Simulation summary

1. lithium magnesium aluminum selenide (LiMgAlSe$_{3}$) (Cm): r2SCAN formation energy -1.31 eV/atom
2. CuGaSiSe$_{4}$ (I-4): r2SCAN+rVV10 formation energy -0.53 eV/atom
3. lanthanum telluride (La$_{2}$Te$_{5}$) (Cmcm): r2SCAN+rVV10 formation energy -1.42 eV/atom
4. spinel zinc thioaluminate: r2SCAN formation energy -1.21 eV/atom
5. hafnium titanium indium carbide (Hf$_{3}$TiIn$_{2}$C$_{2}$) (P3m1): r2SCAN formation energy -0.80 eV/atom
6. MnFe$_{14}$Ga intermetallic (Pm-3m): r2SCAN formation energy -0.01 eV/atom
7. Co3ZnN (Pm-3m): r2SCAN formation energy -0.05 eV/atom
8. thulium rhenium oxide (Tm$_{6}$ReO$_{12}$) (R-3): r2SCAN formation energy -3.57 eV/atom
9. KBi$_{4}$Cu$_{3}$W$_{8}$O$_{32}$ (P-1): HSE06 formation energy -1.76 eV/atom
10. dicobalt nitride (Pnnm), nonmagnetic calculation: r2SCAN formation energy 0.21 eV/atom
11. Cu$_{16}$ScIn$_{7}$Al$_{8}$Se$_{16}$S$_{16}$ (P1): r2SCANh formation energy -0.82 eV/atom
12. CALGO (I4mm): r2SCAN formation energy -3.47 eV/atom
13. Sc$_{3}$GeSe$_{2}$ (Immm): r2SCAN+rVV10 formation energy -1.63 eV/atom
14. CaHfIr2 (P4/mmm): r2SCAN formation energy -0.79 eV/atom
15. Zn2SnS4 (I-42m): r2SCAN formation energy -0.73 eV/atom
16. DyMnAl (Imma): r2SCAN formation energy -0.39 eV/atom